{"compound": "bare β-Si3N4(10-10)", "system": "etch step CHF3(g) → CHF2 (on 1 N) + F (on 1 Si), with the surface's N-Si parted (CHF3 breaking its C-F bond), 1.32 nm² cell", "method": "r2SCAN+rVV10", "remark": "charges from the smooth valence density", "total Bader charge of the atoms that came from the gas (with the products adsorbed) [e]": -0.49}